Simulation summary

Sn₂Ge₃Si₇ (space group P3m1, #156), P replacing Si (P_Si) (site 6 of 7), 4.76% P / DFT-PBEsol / density of states within about 0.4 eV of the Fermi level: 0.169 states/eV per atom
ordered Mg₀.₅Zn₀.₅F₂ (space group Cmmm, #65), neutral vacancy on the Mg sublattice (V_Mg), under -2% of biaxial strain in the (001) plane ({001} on the underlying tetragonal axes), 24-atom cell / DFT (LDA) / calculated widest gap near the Fermi level: 5.397 eV / calculated gap between filled and empty levels: 0.000 eV
YCI (space group C2/m, #12) / r²SCAN+D3(BJ) / mean spacing of the layers: 10.47 Å
BiSb₅Se₃Te₆ (space group P1, #1) / PBE+D4 / calculated gap between filled and empty levels: 0.078 eV
HfNBr (space group Pmmn), sheet, 1 layer / PBE+D3(BJ) / electron affinity: 4.0 eV
LaRhSi3 (space group I4mm), (100) surface, 4.2 Å film / DFT-PBEsol / surface energy: 1.4 J/m2
ordered Ba₀.₅Sr₀.₅SO₃ (space group Pm, #6), Bi replacing S (Bi_S) (site 2 of 2), 25% Bi / DFT (LDA) / calculated widest gap near the Fermi level: 3.655 eV / calculated gap between filled and empty levels: 0.000 eV
InPN₂ (space group P3m1, #156), 2D slab, 1 layer / DFT (LDA) (remark: doubtful) / work function: 5.1 eV
ordered Hf₀.₂₅Ti₀.₇₅Si (space group Pm, #6), neutral vacancy on the Si sublattice (V_Si) (site 4 of 4), 32-atom cell, from the pure elements / PET-OMat-S (machine-learned potential) / defect formation energy: 2.4 eV
rubidium palladium telluride Rb₂PdTe₂ (space group Immm, #71), (100) slab, 8.0 Å film / optB88-vdW (remark: doubtful: it includes the strain energy of another functional's geometry) / surface energy: 0.6 J/m2
AlB2-type manganese diboride (space group P6/mmm, #191), neutral vacancy on the Mn sublattice (V_Mn), 24-atom cell, B-rich / revTPSS (remark: doubtful: it includes the strain energy of another functional's geometry) / defect formation energy: 0.9 eV
ZrWN2 (space group P-6m2), Sn substituting for Zr, 25% Sn / DFT (r2SCAN) / density of states within about 0.4 eV of the Fermi level: 0.381 states/eV per atom